DFT results

## triclinic CuAsN₂ (P1, no. 1)
r2SCAN meta-GGA results
optical reflectivity at a wavelength of 589 nm: 20.17 %
refractive index at 589 nm: 1.803
extinction coefficient at 589 nm: 1.085
refractive index at 193 nm: 2.168
extinction coefficient at 193 nm: 1.272

## monoclinic GaP₅ (Cc, no. 9), under an applied pressure of 6 GPa
r²SCAN+D3(BJ) results
optical reflectivity at a wavelength of 589 nm: 53.59 %
refractive index at 589 nm: 4.744
extinction coefficient at 589 nm: 2.810
refractive index at 193 nm: 1.441
extinction coefficient at 193 nm: 2.848

## tetragonal Ca₃Ga₂O₆ (I4/mmm, no. 139), -2% [100] uniaxial strain
HSE06 hybrid DFT results
optical reflectivity at a wavelength of 589 nm: 9.293 %
refractive index at 589 nm: 1.877
extinction coefficient at 589 nm: 0.000
refractive index at 193 nm: 2.181
extinction coefficient at 193 nm: 0.231

## TaCoSi (P42/mmc)
DFT (PBEsol) results
optical reflectivity at a wavelength of 589 nm: 49.71 %
refractive index at 589 nm: 4.228
extinction coefficient at 589 nm: 2.509
refractive index at 193 nm: 1.533
extinction coefficient at 193 nm: 2.911

## tetragonal CrSn₂O₆ (P4₂/mnm, no. 136)
DFT (PBEsol) results
remark: doubtful
optical reflectivity at a wavelength of 589 nm: 19.53 %
extinction coefficient at 589 nm: 0.454

## CsCl-type ScRh
MGGAC results
optical reflectivity at a wavelength of 589 nm: 54.54 %
refractive index at 589 nm: 1.661
extinction coefficient at 589 nm: 2.745
refractive index at 193 nm: 1.146
extinction coefficient at 193 nm: 2.799

## PbTe (P63/mmc), -2% uniaxial strain along [0001]
WC results
optical reflectivity at a wavelength of 589 nm: 62.77 %
refractive index at 589 nm: 4.655
extinction coefficient at 589 nm: 4.246
refractive index at 193 nm: 0.523
extinction coefficient at 193 nm: 1.782
experimental value: unstrained PbTe (Fm-3m): refractive index 5.48 (at 18520 nm)

## GaB4P4Sb (Imm2)
r2SCAN meta-GGA results
optical reflectivity at a wavelength of 589 nm: 29.45 %
refractive index at 589 nm: 3.373
extinction coefficient at 589 nm: 0.057
refractive index at 193 nm: 2.195
extinction coefficient at 193 nm: 3.497

## Ta2Ni5Pd5 (Pmmm)
MS-PBEl results
optical reflectivity at a wavelength of 589 nm: 59.66 %
refractive index at 589 nm: 3.853
extinction coefficient at 589 nm: 3.829
refractive index at 193 nm: 1.157
extinction coefficient at 193 nm: 2.119

## Pb2RuTaO6 (P4/mmm)
rMS-RPBEl results
optical reflectivity at a wavelength of 589 nm: 27.55 %
refractive index at 589 nm: 3.172
extinction coefficient at 589 nm: 0.327
refractive index at 193 nm: 2.129
extinction coefficient at 193 nm: 1.703

## orthorhombic Cu₂ZnSnS₄ (CZTS) (Ama2, no. 40), uniaxially strained by +2.4% along [100], zero transverse strain
DFT (PBEsol) results
optical reflectivity at a wavelength of 589 nm: 24.75 %
refractive index at 589 nm: 2.747
extinction coefficient at 589 nm: 0.750
refractive index at 193 nm: 2.089
extinction coefficient at 193 nm: 2.095
experimental value: unstrained Cu2ZnSnS4 (I-4): refractive index 2.817 (at 590.4 nm, 300 K, spectroscopic ellipsometry)

## tetragonal IrRh₂Pt₁₂ (I4/m, no. 87)
DFT (PBEsol) results
optical reflectivity at a wavelength of 589 nm: 78.40 %
refractive index at 589 nm: 2.061
extinction coefficient at 589 nm: 5.366
refractive index at 193 nm: 1.192
extinction coefficient at 193 nm: 1.341

## orthorhombic AgAu (Pmma, no. 51)
DFT (PBEsol) results
optical reflectivity at a wavelength of 589 nm: 75.26 %
extinction coefficient at 589 nm: 3.166
extinction coefficient at 193 nm: 1.218

## cubic NbNi₂Si (Fm3̄m, no. 225)
DFT (PBEsol) results
remark: doubtful: two programs disagree under PBEsol
optical reflectivity at a wavelength of 589 nm: 41.65 %
refractive index at 589 nm: 3.811
extinction coefficient at 589 nm: 1.725
extinction coefficient at 193 nm: 2.172

## cubic NiPt₃Si₈ (Pm3̄m, no. 221)
SCAN+rVV10 results
optical reflectivity at a wavelength of 589 nm: 39.38 %
refractive index at 193 nm: 2.122
extinction coefficient at 193 nm: 2.051

## rhombohedral AgAlS₂ (silver aluminum sulfide) (R3m, no. 160)
HSE06+BSE results
optical reflectivity at a wavelength of 589 nm: 23.90 %
refractive index at 589 nm: 2.913
experimental value: AgAlS2 (chalcopyrite, I-42d): refractive index 2.3

## PbSn2ZnTe4 (Pmm2)
WC results
optical reflectivity at a wavelength of 589 nm: 66.67 %
refractive index at 589 nm: 4.096
extinction coefficient at 589 nm: 4.815
refractive index at 193 nm: 1.232
extinction coefficient at 193 nm: 2.004

## Cr4NiGaC2 (P-6m2), +1.5% uniaxial strain along [11-20], other dimensions held
DFT (PBEsol) results
optical reflectivity at a wavelength of 589 nm: 60.89 %
refractive index at 589 nm: 3.243
extinction coefficient at 589 nm: 3.894
refractive index at 193 nm: 1.567
extinction coefficient at 193 nm: 2.827

## orthorhombic NiCu₃ (Pmm2, no. 25)
OFR2 results
optical reflectivity at a wavelength of 589 nm: 65.01 %
refractive index at 589 nm: 2.198
extinction coefficient at 589 nm: 3.860
refractive index at 193 nm: 1.076
extinction coefficient at 193 nm: 1.684

## VSn2TaTe7Se (Pm), at 4 GPa
rev-vdW-DF2 results
optical reflectivity at a wavelength of 589 nm: 50.97 %
refractive index at 589 nm: 3.073
extinction coefficient at 589 nm: 2.912
refractive index at 193 nm: 1.174
extinction coefficient at 193 nm: 2.148

## AuCu2AsSe4 (P-42m)
MS-B86bl results
optical reflectivity at a wavelength of 589 nm: 41.73 %
refractive index at 589 nm: 2.495
extinction coefficient at 589 nm: 2.216
refractive index at 193 nm: 1.826
extinction coefficient at 193 nm: 1.997

## zinc-blende mercuric oxide
DFT-LDA results
optical reflectivity at a wavelength of 589 nm: 24.31 %
refractive index at 589 nm: 2.534
extinction coefficient at 589 nm: 0.950
refractive index at 193 nm: 2.091
extinction coefficient at 193 nm: 0.419
experimental value: HgO (yellow, Pnma): refractive index 2.37

## cubic NbZrAl₄ (F4̄3m, no. 216)
DFT (PBEsol) results
optical reflectivity at a wavelength of 589 nm: 51.03 %
refractive index at 589 nm: 3.843
extinction coefficient at 589 nm: 2.817
refractive index at 193 nm: 1.293
extinction coefficient at 193 nm: 2.739

## tetragonal Ti₂NbMn₃ (P4/mmm, no. 123), -2.25% [001] uniaxial strain
DFT (PBEsol) results
optical reflectivity at a wavelength of 589 nm: 62.41 %
refractive index at 193 nm: 0.737
extinction coefficient at 193 nm: 2.679

## monoclinic SrO₄ (strontium superoxide) (C2/c, no. 15), +3.6% shear, axes [100] and [010]
r2SCAN meta-GGA results
optical reflectivity at a wavelength of 589 nm: 88.05 %
refractive index at 589 nm: 0.040
extinction coefficient at 589 nm: 0.506
refractive index at 193 nm: 1.583
extinction coefficient at 193 nm: 0.279

## Hf2MnNi2 (Immm)
DFT (PBEsol) results
optical reflectivity at a wavelength of 589 nm: 60.02 %
refractive index at 589 nm: 3.283
extinction coefficient at 589 nm: 3.808
refractive index at 193 nm: 1.330
extinction coefficient at 193 nm: 2.054

## tetragonal Ti₃Fe₄Ga (P4/mmm, no. 123)
DFT (PBEsol) results
optical reflectivity at a wavelength of 589 nm: 60.74 %
refractive index at 193 nm: 1.044

## monoclinic Al₅NAs₂Sb₂ (Cm, no. 8), under an applied pressure of 0.5 GPa
r2SCAN meta-GGA results
optical reflectivity at a wavelength of 589 nm: 28.53 %
refractive index at 589 nm: 3.273
extinction coefficient at 589 nm: 0.244
refractive index at 193 nm: 1.417
extinction coefficient at 193 nm: 2.473

## WMo4Si3 (I4/mcm), +2.25% shear strain between [100] and [001]
DFT (PBEsol) results
optical reflectivity at a wavelength of 589 nm: 49.35 %
refractive index at 589 nm: 3.623
refractive index at 193 nm: 2.334
extinction coefficient at 193 nm: 2.103

## monoclinic TaAs₂ (tantalum diarsenide) (C2/m, no. 12), +0.75% shear, axes [010] and [001]
AK13 results
optical reflectivity at a wavelength of 589 nm: 47.60 %
refractive index at 589 nm: 4.700
extinction coefficient at 589 nm: 1.840
refractive index at 193 nm: 1.702
extinction coefficient at 193 nm: 2.761

## tetragonal ordered SrHf₀.₅Ti₀.₅O₃ (P4/mmm, no. 123)
G0W0+BSE results
optical reflectivity at a wavelength of 589 nm: 14.45 %
refractive index at 589 nm: 2.226

## InGeP (P63mc)
DFT (PBEsol) results
optical reflectivity at a wavelength of 589 nm: 67.76 %
refractive index at 589 nm: 3.113
extinction coefficient at 589 nm: 4.659
refractive index at 193 nm: 0.533
extinction coefficient at 193 nm: 2.332